First-principles data

At the r2SCAN+U level, Ni3Cr2Sb(PO4)6 (space group R3, rhombohedral) shows a Bader volume averaged over Ni sites of 8.4 Å³, a Bader volume averaged over Cr sites of 8.8 Å³, a Bader volume averaged over Sb sites of 8.8 Å³, a Bader volume averaged over P sites of 2.9 Å³ and a Bader volume averaged over O sites of 14.6 Å³.
At the DFT (r2SCAN) level, SmPdP (space group P6_3/mmc, hexagonal) (remark: metallic, and in good metals electrons carry most of the heat) shows a B/G of 2.32, a longitudinal wave speed cL of 4.83 km/s, a shear sound velocity of 2.53 km/s, an average speed of sound of 2.83 km/s, a Debye temperature TD of 312 K and a minimal lattice thermal conductivity (k_min) of 0.76 W/(m·K).
According to DFT (r2SCAN), La3RhIn3Pb2 (space group P-62m, hexagonal) has a volume of 27.7 Å^3/atom.
According to DFT (r2SCAN), ScRuSi2 (space group Pnma, orthorhombic) (remark: metallic, and in good metals electrons carry most of the heat) has a B/G of 1.71, a longitudinal wave speed cL of 6.69 km/s, a shear sound velocity of 3.84 km/s, an average speed of sound of 4.26 km/s, a Debye temperature TD of 510 K and a minimal lattice thermal conductivity (k_min) of 1.3 W/(m·K).
At the r2SCAN+SOC level, CrZrSbO6 (space group P42nm) shows an orbital magnetic moment of chromium with spins along c of -0.027 μB and a chromium orbital moment m_orb for S ∥ a of -0.029 μB.
According to DFT (r2SCAN), Ga3Sn5 (space group P4/mmm, tetragonal) has a nearest-neighbour Ga–Ga distance of 2.90 angstrom, a distance between the nearest gallium and tin atoms of 3.12 angstrom and a nearest-neighbour Sn–Sn distance of 3.13 angstrom.
According to r2SCAN shifted to the HSE06 gap+SOC, Ag3BiSe3 (space group R3c, rhombohedral) has a calculated blueshift of the absorption onset from the bandgap of 0.71 eV, a direct absorption onset at α = 10 μm⁻¹ of 1.93 eV, a direct optical absorption coefficient α at λ = 589 nm of 24 per μm and a maximum theoretical PV efficiency for a 0.5-micrometer-thick absorber (direct absorption only) of 12.7 %.
At the hybrid DFT (HSE06) level, C8H20Cl2N2O3Pt (space group P-1, triclinic) shows a calculated Eg^dir of 4.13 eV, a calculated fundamental gap including spin–orbit effects of 4.09 eV and a calculated minimum direct band gap with spin-orbit coupling of 4.10 eV.
According to r2SCAN+rVV10, TlScIn2Br6 (space group R-3, rhombohedral) has a formation energy per atom of -1.24 eV/atom.
At the DFT (r2SCAN) level, Lu5Pb3 (space group P63/mcm) shows an average interband ε₂ between 800 and 2500 nm of 20.
According to DFT (r2SCAN), Zr12Al3Sb (space group Pmmm, orthorhombic) has a Bader volume averaged over Zr sites of 19.8 Å³, a Bader volume averaged over Al sites of 25.3 Å³ and a Bader volume averaged over Sb sites of 30.5 Å³.
At the DFT (r2SCAN) level, Ni3Pt2Ga2 (space group C2/m) shows a number of electrons in occupied 3d states per Ni atom of 8.8, a normalized first moment of the occupied Ni 3d projected density of states about EF of -1.71 eV, a number of electrons in occupied 5d states per Pt atom of 9.0, a normalized first moment of the occupied Pt 5d projected density of states about EF of -3.85 eV, a number of electrons in occupied 4s states per Ga atom of 1.1 and a normalized first moment of the occupied Ga 4s projected density of states about EF of -7.57 eV.